{"formula": "YHI2", "sg": "P63/mmc", "xc": "HSE06+BSE", "index of refraction at 589 nm (excitons included)": 2.646}
{"formula": "spinel GeSi2N4", "case": "at p = 5 GPa", "xc": "HSE06+BSE", "index of refraction at 589 nm (excitons included)": 2.317}
{"formula": "trirutile Ta2ZnO6", "xc": "HSE06+BSE", "index of refraction at 589 nm (excitons included)": 2.381}
{"formula": "triclinic CaGe2O5", "xc": "HSE06+BSE", "index of refraction at 589 nm (excitons included)": 1.899}
{"formula": "Ga2MgO4", "sg": "Cmcm", "xc": "HSE06+BSE", "index of refraction at 589 nm (excitons included)": 2.007, "measured": "Ga2MgO4 (spinel, Fd-3m): refractive index = 2 (single crystal, at 300 nm, ellipsometry)"}
{"formula": "AlGaO3", "sg": "P21/m", "case": "same cell size and shape as ScAlO3", "xc": "HSE06+BSE", "index of refraction at 589 nm (excitons included)": 1.929}
{"formula": "HfMg2O4", "sg": "Fd-3m", "case": "at p = 4 GPa", "xc": "HSE06+BSE", "index of refraction at 589 nm (excitons included)": 1.934}
{"formula": "NaCl-type SrO", "case": "biaxial ε_∥ = +0.8%, (001) plane", "xc": "HSE06+BSE", "index of refraction at 589 nm (excitons included)": 2.080, "measured": "unstrained SrO (rock-salt, Fm-3m): refractive index = 1.87 (at 589 nm)"}